Q: What does r2SCAN+rVV10 give for VCp2 adsorbed on bare Cu(111) (1.14 intact molecules per nm²)?
A: The shortest bond from adsorbate C to surface Cu is 2.71 Å.